Crystal; Space group; Case; Theory; Remark; Result
MnCuGa; P-62m; -; PBEsol+DMFT; -; "maximum long-time d-shell magnetic moment in the paramagnetic phase 3.334 Bohr magnetons; largest equal-time local magnetic moment of any d shell 3.522 Bohr magnetons"
Hf2PdSi2; Immm; -; DFT-r2SCAN; -; DOS near EF (about ±0.4 eV) 0.494 states/eV per atom
LaAuAs(11-20); P3m1; film thickness 8.8 Å; MS-PBEl; -; work function φ 4.0 eV
vacancy-ordered double perovskite Cs2TeBr6; Fm-3m; point defect V_{Br}^{×}, supercell size: 36 atoms, reference: pure elements; DFT-HSE06; doubtful: it includes the strain energy of another functional's geometry; defect formation energy 1.4 eV
CaFe2Ni3; P6/mmm; point defect Ca_{i}^{×}, supercell of 36 atoms; DFT-r2SCAN; -; greatest distance moved by any host atom 1.417 Å
HfNb2Mo; F-43m; point defect Zr_{Hf}, 1 out of 8; DFT-r2SCAN; -; "cell length a 6.615 Å; average distance from the dopant site to its 8 nearest neighbors 2.852 Å; ΔV_atom/V_atom 0.103 %"
La6AuAg2(10-10); P-3m1; film thickness 9.4 Å; DFT-PBEsol; -; work function φ 3.0 eV
MgPt2In(1 0 0); I4/mmm; film thickness 4.2 Å; HISS; doubtful; DOS near EF (about ±0.2 eV) 0.365 states/eV per atom
thortveitite-type Sc2Ge2O7; C2/m; point defect Re_{Ge}, 1 out of 6; DFT-HSE06; -; "calculated widest gap in the density of states around EF 3.144 eV; calculated E_LUMO − E_HOMO 2.128 eV; total magnetic moment per cell 1 Bohr magnetons"
Y3Pd2Ga; P4/mmm; -; DFT-PBEsol; -; average volume per atom 21 Å³/atom
Mg3Cd3S2Te4; P1; point defect Bi_{Te} (site 3 of 4), 1 out of 12; r2SCAN+rVV10; -; "calculated widest gap in the density of states around EF 1.051 eV; calculated E_LUMO − E_HOMO 0.000 eV"
Bi3Te4; -; point defect I_{Te} (6-fold site) in a sheet, dopant: I, 25%; r2SCAN+D4; doubtful; work function φ 4.4 eV